Calculated properties

CHGNet 0.3.0 (machine-learned potential) predicts that W3Mo (space group No. 123) has a G_VRH of 57.66 GPa, a Hill-averaged Young's modulus of 162.9 GPa, an elastic stiffness c11 of 393.7 GPa, an elastic stiffness c12 of 262.8 GPa, an elastic stiffness c13 of 277.1 GPa and an elastic stiffness c33 of 365.3 GPa. SevenNet-l3i5 (machine-learned potential) gives IrPtNiAl3 (space group No. 99) a G_VRH of 26.87 GPa, a Hill-averaged Young's modulus of 76.96 GPa, an elastic stiffness c11 of 202.5 GPa, an elastic stiffness c12 of 181.6 GPa, an elastic stiffness c13 of 183.2 GPa and an elastic stiffness c33 of 195.4 GPa. GGA-PBEsol predicts that B1 barium sulfide (under biaxial strain of -0.8% in the (110) plane) has a G_VRH of 26.90 GPa, a Hill-averaged Young's modulus of 68.14 GPa, a total energy per atom referenced to zero strain of 1.332 meV atom⁻¹, a ⟨σ∥⟩ (tension positive) of -0.719 GPa and a Poisson's ratio νH in the Hill approximation of 0.267. PET-OMat-S (machine-learned potential) predicts that ScInN2 (space group No. 160) has a G_VRH of 47.65 GPa, a Hill-averaged Young's modulus of 127.1 GPa, an elastic stiffness c11 of 212.2 GPa, an elastic stiffness c12 of 97.19 GPa, an elastic stiffness c13 of 78.37 GPa and an elastic stiffness c33 of 213.6 GPa.